First-principles data

| compound | space group | functional | energy of formation [eV/atom] |
|---|---|---|---|
| SrCa4Si2 | P2_1/m | DFT (r2SCAN) | -0.4 |
| MgCoN | P4_2/mmc | DFT (PBEsol) | -0.3 |
| Mg4AgSb3 | R3m | r2SCAN+rVV10 | -0.4 |
| NaMoO2 | I41/amd | r2SCAN+U | -1.9 |
| infinite-layer SrCuO2 | - | hybrid DFT (HSE06) | -1.8 |
| HfCuAg2 | P4/nmm | DFT (r2SCAN) | -0.1 |
| Li2MgAs2 | Cmc21 | r2SCAN+rVV10 | -0.6 |
| Bi2IrTe5 | I4/mmm | r2SCAN+rVV10 | 0.0 |